Simulation summary

Crystal & System & Functional & Zn-O bond distance (bond that forms during the reaction) [Å] & Mayer bond index of the Zn-O bond that the reaction creates \\
\hline
pre-reactive complex for gas-phase ligand exchange between Si(OCH3)4 and Zn(C2H5)2 to form Si(CH2CH3)(OCH3)3 and Zn(C2H5)(CH3O) & S = 0 & ωB97X-D3(BJ) & 2.39 & 0.07 \\